At the DFT-LDA level, a neutral Li interstitial in LaYCl6 [P-6] (24-atom cell, from the pure elements) (remark: doubtful: it includes the strain energy of another functional's geometry) shows a defect formation energy of -0.20 eV.
According to SCAN, a (001) surface slab of silica (thickness ≈ 9 Å, Te substituted for the outermost O) has an E_vac − E_CBM of 4.05 eV.
At the r²SCAN level, the (11-20) surface of w-BN [P63mc] (3.8 Å film) shows an ionisation energy of 6.46 eV.
At the DFT-LDA level, Pb₃Se₂Te [P3̄m1, no. 164] (-1.5% biaxial strain in the (0001) plane ({111} of the parent cubic lattice)) shows a calculated HOMO-LUMO energy gap ΔEHL of 0.016 eV.
At the r²SCAN+D3(BJ) level, the wurtzite aluminum arsenide(101̄0) surface [P6₃mc, no. 186] (7.0 Å slab) shows a calculated E_gap of 1.91 eV. Measurements on bulk AlAs (phase not stated) find a band gap of 2.22 eV (77 K, indirect).
According to GGA-PBEsol, the (010) surface of NiAl3 [C2/m] (6.9 Å film) has a specific surface energy of 1.34 J m⁻².
According to PET-OMAD-S+D3(BJ) (machine-learned potential), a sheet of BiSbSe3 [R3m] (3 layers) has a cleaving energy of 0.68 J m⁻².
At the r²SCAN+D3(BJ) level, indium replacing hafnium (In_Hf) in HfZrSe₂Te₂ [P3̄m1, no. 164] (1 out of 4) shows a substitution energy E_sub of 2.77 eV.